crystal	symmetry	system	method	remark	result
Sc2In3AlN6	P31m, #157	-	r2SCAN	-	median energy of the optical transitions 6.206 eV
Nb5Si2P	Fmmm, #69	substitutional Sb impurity at the P site (SbP), 1 of 4 replaced	HSE06	-	density of states within about 0.4 eV of the Fermi level 0.420 states/eV per atom
Rh3Cu	R-3m, #166	(11-20) surface plane, 6.7 Å thin film	r2SCAN+SOC	-	density of states within about 0.2 eV of the Fermi level 1.454 states/eV per atom
VSn2Se6	R-3	sheet, 1 layer	rev-vdW-DF2	doubtful: the cells may differ in a second way, such as a distortion that only some of them made, so their differences needn't come from the stated change	density of states within about 0.2 eV of the Fermi level 0.541 states/eV per atom
GaAl3P2As2	P3m1	-	HISS	-	computed band gap 2.33 eV
ordered Hf0.8Ti0.2N	I4/m, #87	(100) surface plane, 3.5 Å thin film	MS1	doubtful: it includes the strain energy of another functional's geometry	surface energy 1.90 J/m2
Y3Pd12In	P4/mmm, #123	neutral Pd on the Y site (PdY) (site 1 of 2), 32 atoms/cell	r2SCAN	-	density of states within about 0.4 eV of the Fermi level 0.649 states/eV per atom
Sc4Pd2AuGa	R-3m, #166	substitutional Zn impurity at the Ga site (ZnGa), 1 of 4 replaced	r2SCAN	-	lattice constant a 4.703 Å; lattice constant c 23.20 Å; mean distance from the doped site to its 14 nearest neighbours 3.041 Å; change in volume per atom -0.129 %